DFT results

PET-OMat-S (machine-learned potential) run on Pd2Te3Se (P21, monoclinic), neutral tellurium interstitial, relative to the pure elements, supercell of 24 atoms (remark: doubtful: it includes the strain energy of another functional's geometry) finished: formation energy = 2.60 eV
PET-OMAD-S (machine-learned potential) run on CuAgZnSiSe2Te2 (C2, monoclinic) finished: bulk modulus = 57 GPa
vdW-DF2 run on K3N (P63/mcm, hexagonal), oxygen substitutional on nitrogen, substituted fraction x = 1/6 finished: substitution energy = -5.09 eV
rVV10 run on Ga8Se3S5 (P1, triclinic) finished: computed widest gap near the Fermi level = 0.755 eV, computed gap between filled and empty levels = 0.755 eV
rev-vdW-DF2 run on Zr3Nb2MoN6 (P-6m2, hexagonal) (remark: doubtful: it includes the strain energy of another functional's geometry) finished: formation energy = -1.48 eV/atom
HSE06 run on Ge2SnCl4F4 (C2/m, monoclinic) (remark: doubtful: it includes the strain energy of another functional's geometry) finished: formation energy = -1.56 eV/atom
HISS+SOC run on Ti2SnO6 (P-31m, trigonal) finished: computed smallest direct gap = 4.844 eV
GGA-PBEsol run on Sr2Ni4SnSb3 (P-4m2, tetragonal), neutral nickel vacancy (site 2 of 3), periodic cell with 30 atoms finished: density of states within about 0.4 eV of the Fermi level = 0.580 states/eV per atom